With r²SCAN+rVV10, we obtain for ScSbSe3 in P21/m a bulk modulus of 29 GPa.
With the study of adsorption in BEEF-vdW (on RPBE's structures), we obtain for tetragonal NiRhAs (111) in P4/nmm, no. 129 a spread of the adsorption energy of C over BEEF-vdW's ensemble of 0.30 eV, a spread of the adsorption energy of CH3 over BEEF-vdW's ensemble of 0.15 eV and a spread of the adsorption energy of C less that of CH3 over BEEF-vdW's ensemble of 0.23 eV.
With DFT (r2SCAN), we obtain for Mg2CdS3 in Cmc21 a bulk modulus of 60 GPa.
Calculations on tetragonal Y2Cd in I4/mmm, no. 139 with r²SCAN+rVV10 yield a density of 5.67 g/cm³, an energy above competing phases of 28 meV/atom, a cohesive energy of 3.59 eV/atom and a states at Fermi level of 0.68 per eV per atom.
With DFT (PBEsol), we obtain for hexagonal Hf5NiSn3 in P6_3/mcm, no. 193 an energy of formation of -0.5 eV/atom.
Calculations on interstitial H in rhombohedral LuBi3O6 in R-3, no. 148 with the study of a defect (r²SCAN, against HSE06's band edges) yield a defect's formation energy in mid-gap, under the growth that favours it of 0.21 eV.
With r²SCAN+rVV10, we obtain for monoclinic SrSnGeO5 in C2/c, no. 15 an energy of formation of -2.4 eV/atom.
With RPBE, we obtain for tetragonal TmPtGa5 (112) in P4/mmm, no. 123 an adsorption energy of whole H2 in RPBE of -0.08 eV.